ZrNbFe<sub>2</sub>AsP [Pmn2<sub>1</sub>] by r²SCAN -> D(E) averaged from about 0.4 eV below to about 0.4 eV above E<sub>F</sub> 0.634 states/eV per atom, ΔE<sub>mix</sub> vs. Pmn21 ZrNbFe<sub>2</sub>P<sub>2</sub> and Pmn21 ZrNbFe<sub>2</sub>As<sub>2</sub> 8.076 meV per atom
KInBr<sub>3</sub> [P-3], Tl on the In site (site 2 of 2), 1 in 8 by HSE06 -> substitution energy 0.88 eV
Ru<sub>4</sub>FeIr<sub>4</sub> [I4/mmm] by HSE06 -> D(E) averaged from about 0.2 eV below to about 0.2 eV above E<sub>F</sub> 0.725 states/eV per atom, spin polarization near the Fermi level -23.60 %, largest single-site spin moment (m<sub>max</sub>) 3.417 Bohr magnetons
CdCo<sub>2</sub>F<sub>6</sub>(11-20) surface [P-31m], 10.3 Å film by HSE06 -> electron affinity 3.90 eV